Computed values

trigonal Ba-Au compound Ba₂Au in No. 164
functional: r²SCAN+rVV10
formation energy from the elements: -0.5 eV atom⁻¹

lukkulaisvaaraite (Ag₂Pd₁₄Te₉)
functional: DFT-r2SCAN
formation energy from the elements: -0.3 eV atom⁻¹

hexagonal Ba-Mg-Ga compound Ba₂Mg₆Ga₃ in No. 189
functional: DFT-r2SCAN
formation energy from the elements: -0.2 eV atom⁻¹

TiAs2 in I4/mcm
functional: DFT-r2SCAN
formation energy from the elements: -0.7 eV atom⁻¹

NaLi2In6 in Immm
functional: DFT-r2SCAN
formation energy from the elements: -0.2 eV atom⁻¹

tetragonal zirconium titanium silver germanide (ZrTiAg₂Ge₄) in No. 99
functional: DFT-r2SCAN
formation energy from the elements: -0.3 eV atom⁻¹

LaY3Mn4Si4 in P4mm
functional: DFT-r2SCAN
formation energy from the elements: -0.6 eV atom⁻¹

orthorhombic Ba-Mg-Al compound Ba₂MgAl in No. 63
functional: DFT-r2SCAN
formation energy from the elements: -0.2 eV atom⁻¹

tetragonal ordered BaIn₃.₅Ga₀.₅ in No. 115
functional: DFT-r2SCAN
formation energy from the elements: -0.5 eV atom⁻¹

cubic potassium silver copper fluoride (K₄AgCu₃F₁₂) in No. 229
functional: DFT-r2SCAN
formation energy from the elements: -2.3 eV atom⁻¹

tetragonal rubidium iron fluoride (Rb₂FeF₅) in No. 123
functional: r²SCAN+U
formation energy from the elements: -2.9 eV atom⁻¹

trigonal barium silver iridium fluoride (BaAgIrF₆) in No. 149
functional: DFT-r2SCAN
formation energy from the elements: -2.3 eV atom⁻¹

triclinic NbPCl₁₀ in No. 2
functional: r²SCAN+rVV10
formation energy from the elements: -1.2 eV atom⁻¹

CoPuF6 in R-3
functional: r²SCAN+U
formation energy from the elements: -3.3 eV atom⁻¹

triclinic Ni-Rh-Ir compound Ni₃RhIr in No. 2
functional: DFT-r2SCAN
formation energy from the elements: 0.0 eV atom⁻¹

La3Rh3Zn in Cmcm
functional: DFT-r2SCAN
formation energy from the elements: -0.7 eV atom⁻¹

cubic Cs₂PbCl₆ (cesium hexachloroplumbate(IV)) in No. 225
functional: r²SCAN+rVV10
formation energy from the elements: -1.7 eV atom⁻¹

tetragonal thallium copper palladium fluoride (Tl₂CuPdF₆) in No. 139
functional: DFT-r2SCAN
formation energy from the elements: -1.8 eV atom⁻¹

orthorhombic palladium platinum phosphide (Pd₂PtP) in No. 62
functional: DFT-r2SCAN
formation energy from the elements: -0.4 eV atom⁻¹

orthorhombic thallium lead sulfide (TlPb₃S₄) in No. 47
functional: r²SCAN+rVV10
formation energy from the elements: -0.6 eV atom⁻¹

tetragonal Li₂Ti₂CoIrGe₂ in No. 115
functional: DFT-r2SCAN
formation energy from the elements: -0.6 eV atom⁻¹

rhombohedral Mg-Hf-Co compound Mg₂HfCo₉ in No. 166
functional: DFT-r2SCAN
formation energy from the elements: 0.0 eV atom⁻¹

monoclinic C₄H₆N₈S₂ in No. 14
functional: r²SCAN+rVV10
formation energy from the elements: 0.2 eV atom⁻¹

monoclinic ZrTeSe₂ in No. 11
functional: r²SCAN+rVV10
formation energy from the elements: -1.1 eV atom⁻¹

orthorhombic PdSi₂P₃ in No. 44
functional: DFT-r2SCAN
formation energy from the elements: -0.3 eV atom⁻¹

tetragonal Ti-Fe-Pd compound TiFe₂Pd₉ in No. 123
functional: DFT-r2SCAN
formation energy from the elements: -0.3 eV atom⁻¹

CuGa2AsTe2 in I-4m2
functional: r²SCAN+rVV10
formation energy from the elements: -0.3 eV atom⁻¹

Ca4AuZn3 in Pmm2
functional: DFT-r2SCAN
formation energy from the elements: -0.4 eV atom⁻¹

monoclinic vanadium trioxide
functional: r²SCAN+U
formation energy from the elements: -2.5 eV atom⁻¹
measured: V2O3 (corundum, R-3c): formation enthalpy = -1229 kJ/mol

trigonal ordered Hg₀.₂Cd₀.₈Se in No. 156
functional: r²SCAN+rVV10
formation energy from the elements: -0.6 eV atom⁻¹

Sr5Si2As6 in Pbam
functional: r²SCAN+rVV10
formation energy from the elements: -1.1 eV atom⁻¹

Tl3Cu2MgF9 in Pmm2
functional: r²SCAN+U
formation energy from the elements: -2.3 eV atom⁻¹